Computed values

| Formula | Space group | Case | Functional | Remark | Result |
|---|---|---|---|---|---|
| MoSi2-type Cr2Al | - | under uniaxial strain of +2% in the [110] direction | CHGNet 0.3.0 (machine-learned potential) | without LO-TO splitting | highest phonon wavenumber at q = 0 (without LO–TO splitting) 321 1/cm |
| Sc2Ge2Te5 | P-3m1 | -3% biaxial strain in the (0001) plane, other dimensions held | rVV10 | without LO-TO splitting | highest phonon wavenumber at q = 0 (without LO–TO splitting) 246 1/cm |
| Sb2S2Te | I4/mmm | - | DFT (PBE) | - | unit cell dimension a 4.524 angstrom; length of lattice vector c 12.67 angstrom; density 5.575 g/cc; average nearest-neighbor distance 2.871 angstrom; minimum distance from Te to its nearest neighbors 3.638 angstrom; longest Te–X distance (X = first-shell neighbor) 3.892 angstrom |
| TiSi2O6 | C222 | - | DFT (PBE) | - | orientationally averaged effective hole mass (harmonic average) 2.063 m0 |